DFT results

With DFT (LDA), we obtain for cation-codoped polar orthorhombic HfO2 containing Gd (3.12% of cation sites) and Nb (3.12% of cation sites) (zero pressure, one Hf30GdNbO64 SQS) (remark: not checked against measurements) an average ion-clamped dielectric constant ε∞ of 5.21. Calculations on tetragonal (P42/nmc) HfO2 doped with Sn on 6.25% of the cation sites, plus uncompensated vacancies on 1.56% of the O sites (zero pressure, one Hf30Sn2O63 SQS) with r2SCAN+rVV10 (remark: not checked against measurements; the tetragonal cell is distorted, and is tetragonal only on average) yield an average ion-clamped dielectric constant ε∞ of 4.80.